Calculated properties

[rev-vdW-DF2//r2SCAN+rVV10] initially bare m-HfO₂(-111) after substitution of 5.3 O/nm² by 2 Br per O removed, 1.31 nm² surface cell (remark: a rebuilt layer, which a real surface needn't reach): change in vacuum level on surface modification, aligned to the potential in the slab interior = 1.39 eV
[r2SCAN+rVV10] F-substituted α-MoO₃(010) (initially bare, 0.8 O replaced per nm², 2 F per replaced O), 1.29 nm² surface cell (remark: the slab may be too thin): change in vacuum level on surface modification, aligned to the potential in the slab interior = -0.05 eV
[HSE06//r2SCAN+rVV10] initially bare AlN(10-10), after adsorbing 4.3 HCl per nm², 0.93 nm² cell: change in vacuum level on surface modification, aligned to the potential in the slab interior = 1.79 eV
[r2SCAN+rVV10] GaAs(110) surface carrying 13.3 adsorbed chlorine atoms per nm², with no adsorbates beforehand, 1.35 nm² surface cell (remark: a rebuilt layer, which a real surface needn't reach; this method missed its lab check on level shifts): change in vacuum level on surface modification, aligned to the potential in the slab interior = 1.93 eV
[r2SCAN+rVV10] InP(110) surface carrying 12.2 adsorbed chlorine atoms per nm², with no adsorbates beforehand, 1.47 nm² surface cell (remark: a rebuilt layer, which a real surface needn't reach; this method missed its lab check on level shifts): change in vacuum level on surface modification, aligned to the potential in the slab interior = 1.54 eV
[r2SCAN+rVV10] InGaZnO₄ (amorphous, initially bare) after HBr adsorption to a surface coverage of 6.0 per square nanometer, 1.16 nm² surface cell (remark: a rebuilt layer, which a real surface needn't reach; one patch of a glass that a learned potential made): change in vacuum level on surface modification, aligned to the potential in the slab interior = 0.67 eV
[RPBE//r2SCAN+rVV10] slab of Si₀.₅Ge₀.₅(100)-(2×1) with each dimer atom's dangling bond saturated by one H and a further 19.6 O atoms adsorbed per nm², 1.23 nm² surface cell (remark: a rebuilt layer, which a real surface needn't reach; one random arrangement of the alloy; r2SCAN+rVV10 missed its lab check on level shifts): change in vacuum level on surface modification, aligned to the potential in the slab interior = 0.21 eV
[r2SCAN+rVV10] fluorinated wz-ZnO(0001) (initially 5.6 μ-F/nm²) with 0.9 O/nm² replaced at 2 F per O, 1.08 nm² surface cell (remark: a rebuilt layer, which a real surface needn't reach; the polar slab has an unscreened field): change in vacuum level on surface modification, aligned to the potential in the slab interior = 0.19 eV
[r2SCAN+rVV10] hydroxylated MgO(111) surface (13.1 bridging OH per nm²) after substitution of 13.1 OH per nm² with Cl, 0.92 nm² surface cell (remark: a rebuilt layer, which a real surface needn't reach): change in vacuum level on surface modification, aligned to the potential in the slab interior = 3.83 eV
[r2SCAN+rVV10] bixbyite-type Y₂O₃(111) with 9.3 HF per nm² adsorbed on the clean surface, 1.94 nm² surface cell (remark: a rebuilt layer, which a real surface needn't reach): change in vacuum level on surface modification, aligned to the potential in the slab interior = -0.30 eV
[rev-vdW-DF2//r2SCAN+rVV10] restructured amorphous Al₂O₃ surface bearing OH groups following uptake of 3.6 HF per nm², 1.11 nm² surface cell (remark: a rebuilt layer, which a real surface needn't reach; one patch of a glass that a learned potential made): change in vacuum level on surface modification, aligned to the potential in the slab interior = 0.18 eV
[r2SCAN+rVV10] Si(100)-(2×1):H (one H on each dimer atom) with 6.8 H per nm² replaced by I, 1.18 nm² surface cell (remark: this method missed its lab check on level shifts): change in vacuum level on surface modification, aligned to the potential in the slab interior = 0.50 eV
[RPBE//r2SCAN+rVV10] m-ZrO₂(-111), initially bare, θ(HF) = 0.8 nm⁻², 1.33 nm² surface cell: change in vacuum level on surface modification, aligned to the potential in the slab interior = -0.07 eV
[rev-vdW-DF2//r2SCAN+rVV10] 2D MoS₂ (one monolayer thick) after uptake of 5.7 H atoms per nm², 1.40 nm² surface cell (remark: this coverage is unstable against its neighbours, or a lower structure was missed): change in vacuum level on surface modification, aligned to the potential in the slab interior = -0.35 eV
[RPBE//r2SCAN+rVV10] hydroxylated anatase TiO2(001), with 4.7 terminal OH per nm², after replacing 0.8 OH per nm² by Cl, 1.28 nm² cell (remark: a rebuilt layer, which a real surface needn't reach): change in vacuum level on surface modification, aligned to the potential in the slab interior = 0.29 eV
[rev-vdW-DF2//r2SCAN+rVV10] restructured bare (010)-oriented beta-Ga₂O₃ surface after exchanging 2.9 × 10¹⁴ O atoms/cm² for 2 Br apiece, 1.37 nm² surface cell (remark: a rebuilt layer, which a real surface needn't reach): change in vacuum level on surface modification, aligned to the potential in the slab interior = -0.32 eV
[r2SCAN+rVV10] hydroxylated rutile SnO2(110), with 4.7 terminal OH and 4.7 bridging OH per nm², after replacing 0.8 OH per nm² by F, 1.29 nm² surface cell (remark: sensitive to the slab's thickness): change in vacuum level on surface modification, aligned to the potential in the slab interior = 0.16 eV
[rev-vdW-DF2//r2SCAN+rVV10] H-adsorbed diamond(100) (θ = 11.9 H/nm², clean starting surface: 2×1, symmetric dimers), 1.01 nm² surface cell (remark: r2SCAN+rVV10 missed its lab check on level shifts; r2SCAN+rVV10's magnetism here may be an artefact): change in vacuum level on surface modification, aligned to the potential in the slab interior = -2.07 eV
[HSE06//r2SCAN+rVV10] restructured amorphous SiO₂ surface bearing OH groups following uptake of 5.5 HCl per nm², 1.45 nm² surface cell (remark: a rebuilt layer, which a real surface needn't reach; one patch of a glass that a learned potential made): change in vacuum level on surface modification, aligned to the potential in the slab interior = 1.06 eV
[RPBE//r2SCAN+rVV10] initially bare bixbyite In2O3(111), after replacing 0.6 O per nm² by 2 F each, 1.78 nm² cell: change in vacuum level on surface modification, aligned to the potential in the slab interior = 0.14 eV
[RPBE//r2SCAN+rVV10] GaN(0001) with 75% of the surface Ga atoms terminated by OH and 25% by H₂O, after replacement of 2.9 OH/nm² with Br, 1.05 nm² surface cell (remark: a rebuilt layer, which a real surface needn't reach; the polar slab has an unscreened field; the starting surface has a lower form): change in vacuum level on surface modification, aligned to the potential in the slab interior = 0.47 eV